First-principles data

The reaction [C4H10O3P]* + Ru(dmbd)(CO)3 → [C4H10O3P]Ru(dmbd)(CO)2* + CO (Ru(dmbd)(CO)3 = tricarbonyl(2,3-dimethylbutadiene)ruthenium) at a full inhibitor layer of butylphosphonic acid (bound by BuPO3H2 + OH* → PC4H10O3* + H2O; 3.4 per nm²) on non-crystalline SiO2 with 4.1 surface OH groups per square nanometer (1.45 nm² surface unit cell, gas-phase pressure of 10 Pa) was studied in transition-state theory on rev-vdW-DF2//r²SCAN+rVV10 (remark: not checked against measurements; one patch of a glass that a learned potential made; the slab has a lower form; with estimated vibrations), where its Arrhenius activation energy of desorption of the gaseous product (250 °C) equals 0.21 eV and its log10 of the rate constant of desorption of the gaseous product in s⁻¹ (250 °C) equals 11.2.